| formula | system | method | remark | ΔG‡(25 °C, largest rise from reactants or any earlier minimum) [kJ/mol] | log10 k (Eyring, per bond, k in s⁻¹, 25 °C, 1 M preassociated etchant) |
|---|---|---|---|---|---|
| wet-etch cleavage of the Hf–O bond of Hf(OH)3–OZr(OH)3 (doped/mixed HfO2 cluster model) by HF(aq) with H3O⁺(aq) | 3 extra explicit H2O, [preassociated etchant] = 1 M, via initial coordination of the entering group to the metal | LC-ωPBE-D3(BJ)/SMD//B3LYP-D4 | this method missed its lab check; the metal has fewer neighbors than in many solids, so may react far more easily than its film; the metal may hold too few waters; ωB97M-V's barriers on metals are below measured ones; forms with a further bridge, which can be much lower, were left out | 58.8 | 2.5 |